Calculated properties

| Compound | Symmetry | System | Method | Remark | Surface energy [J/m²] |
|---|---|---|---|---|---|
| NiPd3Fe2 (100) | C2/m | 11.8 Å film | DFT-r2SCAN | - | 1.9 |
| AgRuSrP (100) | P4/nmm | 4.0 Å film | DFT-r2SCAN | - | 1.2 |
| cadmium(II) selenide (110) | P4_2/mnm | 7.9 Å film | r²SCAN+D3(BJ)-ATM+SOC | doubtful: it includes the strain energy of another functional's geometry | 0.4 |
| Al3Cu4W (110) | P4/mmm | 5.8 Å film | DFT-PBEsol | - | 1.7 |
| ScMg4Se5 (100) | I4/mmm | 7.7 Å film | r²SCAN+SOC | doubtful: it includes the strain energy of another functional's geometry | 0.8 |
| Pd2MgCa2 (100) | Immm | 4.3 Å film | vdW-DF-cx | doubtful: it includes the strain energy of another functional's geometry | 1.1 |
| CaMg5Cu2 | Immm | (100) surface, 10.2 Å film | r²SCAN+rVV10 | - | 1.0 |
| AlTa2C MAX phase (11-20) | P6_3/mmc | 7.7 Å film | DFT-PBEsol | - | 3.1 |
| D022 Ni3Mo (100) | I4/mmm | 7.1 Å film | vdW-DF3-opt2 | doubtful: it includes the strain energy of another functional's geometry | 2.9 |
| calcium hafnium oxide (10-11) | R-3 | 9.1 Å film | DFT-HSE06 | - | 1.3 |
| tantalum(II) oxide (110) | Pm-3m | 9.9 Å film | HISS | doubtful: it includes the strain energy of another functional's geometry | 3.1 |
| SnLiCsCl6 (11-20) | P312 | 6.5 Å film | DFT-PBEsol | - | 0.1 |
| NiLaGe (11-20) | P6_3/mmc | 6.2 Å film | DFT-r2SCAN | - | 1.4 |
| Ag3BrI2 (010) | Imm2 | 13.5 Å film | DFT (LDA) | doubtful: it includes the strain energy of another functional's geometry | 0.1 |
| Sn2AgAuCo (11-20) | P3m1 | 6.5 Å film | DFT-HSE06 | doubtful: it includes the strain energy of another functional's geometry | 0.3 |
| GaAl2P2Sb | Cm | (010) surface, 6.0 Å film | r²SCAN+SOC | - | 0.8 |
| ordered FrBr0.8I0.2 (100) | Immm | 10.5 Å film | DFT-HSE06 | - | 0.1 |
| InBiSe3 (100) | Pnma | 9.8 Å film | SevenNet-0 (machine-learned potential) | - | 0.2 |
| Mo2GaB | P63/mmc | (11-20) surface, 7.7 Å film | DFT (LDA) | doubtful: it includes the strain energy of another functional's geometry | 3.2 |
| ordered InP0.2As0.8 (100) | Imm2 | 8.6 Å film | WC | doubtful: it includes the strain energy of another functional's geometry | 0.6 |
| YGe3 (110) | Cmcm | 7.8 Å film | DFT-HSE06 | doubtful: it includes the strain energy of another functional's geometry | 1.1 |
| antifluorite dimagnesium silicide (311) | - | 17.2 Å film | PET-OMat-S (machine-learned potential) | - | 1.1 |
| AlCoU (10-10) | P-62m | 5.6 Å film | PBEsol+SOC | doubtful: the reference from which the result counts may be unsound | 2.1 |
| LaZn2GaGe | Imm2 | (010) surface, 4.3 Å film | r²SCAN+SOC | - | 1.0 |
| Hf2Ni2Sn | P42/mnm | (100) surface, 10.5 Å film | DFT-r2SCAN | - | 2.1 |
| ordered Mg0.4Cd0.6Te (100) | Imm2 | 6.9 Å film | TM | doubtful: it includes the strain energy of another functional's geometry | 0.4 |
| Mg4Ir2GeSi | P-6m2 | (11-20) surface, 4.2 Å film | DFT-PBEsol | - | 1.4 |
| SnGaAu3 (100) | P2_1/m | 10.9 Å film | DFT (LDA) | doubtful: it includes the strain energy of another functional's geometry | 0.7 |
| Mo4V3 (100) | I4/mmm | 7.6 Å film | BEEF-vdW | doubtful: it includes the strain energy of another functional's geometry | 3.2 |
| SnAuPd4 (110) | C2/m | 14.2 Å film | PET-OMAD-S (machine-learned potential) | - | 1.6 |
| Pd2Ca2Sr (100) | P4/mbm | 3.9 Å film | r²SCAN+SOC | - | 0.7 |
| Sn2Au2Sb (010) | Cmc2_1 | 6.3 Å film | DFT-r2SCAN | - | 0.5 |